Calculated properties

[DFT-HSE06] CoNiAgCu (Pmm2), -0.5% uniaxial strain along [001]: calculated band gap = 0.00 eV
[revPBE0] alpha-Zn3P2 (P4_2/nmc), -3% biaxial strain in the (001) plane: calculated band gap = 1.69 eV; vs experiment: unstrained Zn3P2 (P42/nmc): band gap 1.5 eV (300 K, direct)
[DFT-PBEsol] antiperovskite Sc3InN (Pm-3m), +1.5% uniaxial strain along [001]: calculated band gap = 0.00 eV
[M06-SX] Cd5HgS3Te3 (Cm), +1.6% biaxial strain in the (001) plane: calculated band gap = 1.19 eV
[WC] SrCaRu2O6 (P4/mmm), on the lattice of SrCaSn2O6: calculated band gap = 0.00 eV
[PBE0] Cd4MgHgBe2Te8 (Imm2), +2.4% shear strain between [001] and [010]: calculated band gap = 2.33 eV
[DFT (LDA)] CaZrN2 (I-42d): calculated band gap = 2.41 eV
[HISS] MgVF6 (C2/m), +2% biaxial strain in the (100) plane: calculated band gap = 3.85 eV
[HSEsol] MoNbCo2Si4 (P-4m2): calculated band gap = 0.00 eV
[rSCAN] Ca4HfPtO8 (P2/m): calculated band gap = 1.64 eV
[B1WC] CuAgAs2O4 (P1): calculated band gap = 3.31 eV
[DFT-PBEsol] MgCoAgIn (P-42m), on the lattice of MgIrAgIn (remark: doubtful): calculated band gap = 0.00 eV
[GLLB-SC] YScSe2O6F2 (Pm): calculated band gap = 6.30 eV
[PBEsol+DMFT] Ta4FeIr3 (I4/mmm): calculated band gap = 0.00 eV
[HISS] GeSeTe (Immm), at 4.5 GPa: calculated band gap = 0.00 eV
[BLYP] Rh4CuAl5 (P4/mmm), +2.4% biaxial strain in the (001) plane, other dimensions held: calculated band gap = 0.00 eV